Formula  Symmetry  Case  experiment  Theory  Remark  EA [eV]
InTe  #160  atomically thin sheet, thickness 1 layer  -  PBE+D3  doubtful  4.04
HfTiO4(010) surface  #11  3.8-Å-thick slab  -  optB88-vdW  -  3.74
delafossite CuInO2(11-20) surface  #166  5.0-Å-thick slab  -  hybrid DFT (HSE06)  -  3.88
MgZnSe2(11-20) surface  #156  8.2-Å-thick slab  -  HSE06@PBE  -  3.32
InGaSTe(100) surface  #31  6.1-Å-thick slab  -  DFT (LDA)  -  4.95
Bi2Sb2Se3Te3  Cm  (010) surface, 6.3 Å film  -  DFT-PBE  -  4.66
Ga2O3  -  film with its surfaces parallel to the (100) planes, roughly 12 angstroms thick  -  DFT-PBEsol  -  4.87
SnPtSe4  #10  atomically thin sheet, 4 ML  -  rVV10  -  5.07
AgCuO  P4322  (100) surface, 4.4 Å film  -  DFT-PBEsol  -  5.10
Pb5S4Te(110) surface  #87  13.4-Å-thick slab  -  HSE06@PBE  -  3.27
CuI  #156  atomically thin sheet, 4 ML  CuI (F-43m): electron affinity 3 eV  r2SCAN+rVV10  doubtful  2.87
rock-salt RbF(001) surface  #225  23.0-Å-thick slab  -  PBE+D3(BJ)  -  0.80